Computed values

Formula, Symmetry, Theory, Remark, Highest zone-center phonon [cm⁻¹]
Ga₆In₂SSe₇, Cm, rVV10, without LO-TO splitting, 292
Ag₅BiTe₆, C2/m, DFT (PBEsol), without LO-TO splitting, 144
Au₂SrYZn₂, P-3m1, PET-OMAD-S (machine-learned potential), without LO-TO splitting, 176
Ag₂Al₇, P-31m, DFT (PBEsol), without LO-TO splitting, 311
Al₆Sc₂Zr, P6/mmm, PET-MAD-S 1.6 (machine-learned potential), without LO-TO splitting, 403
AsGaIn₂P₂, Cm, PET-OMAD-S+D3(BJ) (machine-learned potential), without LO-TO splitting, 360
KCuTe, P-6m2, SevenNet-l3i5 (machine-learned potential), without LO-TO splitting, 173
As₂MoTa, P-3m1, MACE-MPA-0 (machine-learned potential), without LO-TO splitting, 250
Cu₂S₄SiSr, I-42m, PET-OMAD-S (machine-learned potential), without LO-TO splitting, 515
AsRhSc, P-62m, MACE-MPA-0 (machine-learned potential), without LO-TO splitting, 228
CdHgTe₄Zn₂, Cm, Stillinger-Weber (force field), without LO-TO splitting, 264
NiPt₂Ru₃, Cm, r2SCAN meta-GGA, without LO-TO splitting, 253
Hf₃N₃Zr, R3m, DFT (PBEsol), without LO-TO splitting, 571
InMnScSe₃, Cmcm, PET-OMat-S (machine-learned potential), not the ground state; without LO-TO splitting, 268
Y2IrGa3, P63/mmc, MACE-MPA-0 (machine-learned potential), without LO-TO splitting, 222
Co₇IrNi₂, C2/m, DFT (PBEsol), without LO-TO splitting, 289
Co₃Rh₂Ru₂, R3m, DFT (PBEsol), without LO-TO splitting, 281
AgLa₂Sc, P4mm, PET-OMAD-S (machine-learned potential), without LO-TO splitting, 159
BaIrCu, C2/m, PET-OMat-S (machine-learned potential), without LO-TO splitting, 233
AgBaS₂ScSe, Cmcm, DFT (PBEsol), without LO-TO splitting, 302
AsIRa₂, R-3m, DFT (PBEsol), without LO-TO splitting, 127
Br₄CaK₂, C2/m, DFT (PBEsol), without LO-TO splitting, 209
MoNb₂V, Fm-3m, SevenNet-0 (machine-learned potential), without LO-TO splitting, 140
MgSeO4, I-4, DFT (PBEsol), without LO-TO splitting, 886
FeV₂W, Fm-3m, DFT (PBEsol), without LO-TO splitting, 274
AgGa₂Pt₃, P4/mmm, PET-MAD-S 1.6 (machine-learned potential), without LO-TO splitting, 224
BNi₂, Fm-3m, DFT (PBEsol), without LO-TO splitting, 526
FeRh5Pt4, P4/mmm, DFT (PBEsol), not the ground state; without LO-TO splitting, 273
HfSSe₃Zr, Cm, PET-MAD-S 1.6+D3(BJ) (machine-learned potential), without LO-TO splitting, 299
AuBa₂N₂, C2/c, PET-OMat-S (machine-learned potential), without LO-TO splitting, 1331
KO₃Ru, R-3m, SevenNet-l3i5 (machine-learned potential), without LO-TO splitting, 582
CuRhTi₆, I4/mmm, PET-MAD-S 1.6 (machine-learned potential), without LO-TO splitting, 268